- 3-hexyne adsorbed on bare θ-TaN(0001), ending in Ta, coverage 1.12 per nm², intact: vdW-DF2 (remark: the surface is metastable, as it has a lower form) shortest C-Ta bond length between adsorbate and surface 2.32 Å